DFT results

Zr2Fe3Ga [P63/mmc] by PW91 → D(E) averaged from about 0.4 eV below to about 0.4 eV above EF 0.703 states/eV per atom, spin polarization near the Fermi level -3.17 %, highest spin magnetic moment among all atomic sites 1.647 Bohr magnetons
VSeTe [P-3m1], P-3m1 order with 25% unlike pairs by r2SCAN → D(E) averaged from about 0.4 eV below to about 0.4 eV above EF 0.282 states/eV per atom, spin polarization near the Fermi level -6.91 %, highest spin magnetic moment among all atomic sites 1.050 Bohr magnetons
Ta₆AlSiC₄ [P6̄m2, hexagonal] by LAK → D(E) averaged from about 0.4 eV below to about 0.4 eV above EF 0.306 states/eV per atom
NbZrTi₂O₈ [I4̄m2, tetragonal] by r2SCAN (remark: doubtful) → D(E) averaged from about 0.4 eV below to about 0.4 eV above EF 0.282 states/eV per atom